Crystal & Space group & Theory & Result & expt. \\
\hline
Pt2Ru3Ta2 & C2/m, no. 12 & r²SCAN & absorption of a small sphere in water (400 to 700 nm) 9.2 μm²/μm³; absorption of a small sphere in water (700 to 1350 nm) 3.4 μm²/μm³ & - \\
La5PPb3 & P63/mcm, no. 193 & r²SCAN & electrons per atom (filled shells, La 5d) 1.9; electrons per atom (filled shells, La 4f) 0.1; band centre from the Fermi level (filled shells, La 4f) -1.20 eV; electrons per atom (filled shells, Pb 6s) 1.5; band centre from the Fermi level (filled shells, Pb 6s) -8.15 eV; electrons per atom (filled shells, Pb 6p) 3.0 & - \\
Cu2GaAlSe4 & I-4 & r2SCAN shifted to the HSE06 gap & refractive index at 589 nm (across c) 3.02; refractive index at 589 nm (along c) 2.98 & - \\
Bi3La8SeTe4 & R-3m, no. 166 & r2SCAN+rVV10 & mean Bader charge (La) 1.53 e; mean Bader charge (Bi) -1.64 e; mean Bader charge (Te) -1.44 e; mean Bader charge (Se) -1.53 e & - \\
LiN2Ta & C2/c, no. 15 & r²SCAN & nearest neighbours (Ta–N) 2.06 Å; nearest neighbours (Li–N) 2.11 Å & - \\
Ca2PdZn16 & R3m, no. 160 & r²SCAN & electrons per atom (filled shells, Pd 4d) 9.6; band centre from the Fermi level (filled shells, Pd 4d) -3.19 eV; electrons per atom (filled shells, Zn 3d) 10; band centre from the Fermi level (filled shells, Zn 3d) -7.73 eV & - \\
Mg4RuY5 & P4/mmm, no. 123 & r²SCAN & magnetisation 0.027 T; spin polarisation at Fermi level 12 % & - \\
RbEuO2 & R-3m & r²SCAN & site moments (Eu) 6.01 μB; site moments (O) -0.10 μB & - \\
BiN2Th2 & I4/mmm, no. 139 & r²SCAN & quadrupole coupling size (Th) 1766 MHz; highest NQR line (Th) 530 MHz; field gradient Vzz (N) 0.51 ×10²¹ V/m²; field gradient's asymmetry (N) 0.00; quadrupole coupling size (N) 0.253 MHz; highest NQR line (N) 0.190 MHz & - \\
FSe2TlU & P21/m, no. 11 & r2SCAN+rVV10 & formation energy -1.79 eV/atom & - \\
AsEuLiS3 & P21/c, no. 14 & r²SCAN & sunlight absorbed by an opaque piece 78 %; daylight through a 10 nm film 81 %; width of hyperbolic range 0.00 eV; mean interband ε2 from 800 to 2500 nm 3.3 & - \\
F6PdPt & P21/c, no. 14 & r²SCAN & hole mass (along b) 2.8 m_e; hole mass (at 12° from a) 3.0 m_e; hole mass (at 12° from the normal to the ab plane) 6.6 m_e & - \\
Mn2SiO5 & Pnnm & r2SCAN+U shifted to the HSE06 gap & onset of direct absorption at 1 per μm 2.94 eV; theoretical onset above band gap 0.07 eV; onset of direct absorption at 10 per μm 3.09 eV; direct absorption at 589 nm 0.00 per μm; efficiency of an ideal solar cell 0.5 μm thick by direct absorption 5.2 % & - \\
Na5TaS4Br2 & Amm2 & r2SCAN+rVV10 shifted to the HSE06 gap & refractive index at long wavelengths 1.92; electronic permittivity 3.67; refractive index at 589 nm 1.99; birefringence at long wavelengths 0.042; birefringence at 589 nm 0.053; Abbe number 15 & - \\
CrPSe3 & P21/m & r2SCAN+rVV10 shifted to the HSE06 gap & refractive index at long wavelengths 3.47; electronic permittivity 12.0; refractive index at 589 nm 3.68; birefringence at long wavelengths 1.120; birefringence at 589 nm 1.166; onset of direct absorption at 1 per μm 1.07 eV & - \\
TlAg2PdF8 & Cmmm & r2SCAN shifted to the HSE06 gap & refractive index at long wavelengths 2.16; electronic permittivity 4.67; refractive index at 589 nm 2.88; birefringence at long wavelengths 0.596; birefringence at 589 nm 1.788; onset of direct absorption at 1 per μm 1.72 eV & - \\
AgBi2TeS3 & R-3m & r2SCAN+rVV10 & quadrupole coupling size (S) 3.68 MHz; highest NQR line (S) 1.88 MHz & - \\
AsO5PbSc & C2/c, no. 15 & r²SCAN & theoretical least direct gap with spin-orbit coupling 3.74 eV & - \\
AlNi2Sr & P63/mmc, no. 194 & r²SCAN & permittivity at 633 nm (ε1) -2.3; permittivity at 633 nm (ε2) 10 & - \\
Rb2SeTe3Y2 & P3m1, no. 156 & r2SCAN+rVV10 & mean Bader charge (Rb) 0.78 e; mean Bader charge (Y) 1.91 e; mean Bader charge (Te) -1.32 e; mean Bader charge (Se) -1.41 e & - \\
Ti3RhN & Cmcm & r²SCAN & states at the Fermi level 0.40 per eV per atom & - \\
Sr2Ir3CuSn4 & P-4m2 & r²SCAN & density 9.56 g/cm³ & - \\
Au6InSn & P4/mmm, no. 123 & r²SCAN & permittivity at 633 nm (ε1) -17; permittivity at 633 nm (ε2) 10 & - \\
Ca2Cs2NpO6 & C2/m, no. 12 & r2SCAN shifted to the HSE06 gap & refractive index at long wavelengths 1.80; electronic permittivity 3.25; refractive index at 589 nm 1.83; birefringence at long wavelengths 0.071; birefringence at 589 nm 0.077; Abbe number 38 & - \\
EuK2O7Ta2 & I4/mmm, no. 139 & r²SCAN & formation energy -3.00 eV/atom & - \\
Rb2PtS2 & Cmc21 & HSE06 & theoretical band gap 2.41 eV & - \\
CoAlAm3S7 & P63 & r²SCAN & electrons per atom (filled shells, S 3p) 4.6; band centre from the Fermi level (filled shells, S 3p) -3.21 eV & - \\
cubic O3RuSr & - & r²SCAN & Curie temperature 443 K; mean field temperature 750 K; Curie Weiss temperature 750 K; magnon bandwidth 533 meV & O3RuSr (Pnma): Curie temperature = 160 K (bulk material, approximate); O3RuSr (perovskite, Pnma): Curie-Weiss temperature = 161 K (magnetic susceptibility) \\
Ag2Cl7Re & C2/c, no. 15 & r2SCAN+rVV10 & states at the Fermi level per eV per atom of its element (Ag 4d) 0.33; states at the Fermi level per eV per atom of its element (Re 5d) 0.73; states at the Fermi level per eV per atom of its element (Cl 3p) 0.22 & - \\
AlAu6Zr & C2/m, no. 12 & r²SCAN & mean Bader basin volume (Zr) 12.9 Å³; mean Bader basin volume (Au) 19.9 Å³; mean Bader basin volume (Al) 8.2 Å³ & - \\
AlCu5Zn2 & I4/mmm, no. 139 & r²SCAN & shear modulus 45.1 GPa; Young's modulus 122 GPa; Poisson ratio 0.36; density 8.06 g/cm³; hydrostatic bulk modulus 143 GPa; universal anisotropy index 6.2 & - \\
InO3Ta & C2/m, no. 12 & r²SCAN & mean Bader charge (In) 0.80 e; mean Bader charge (Ta) 3.01 e; mean Bader charge (O) -1.27 e & - \\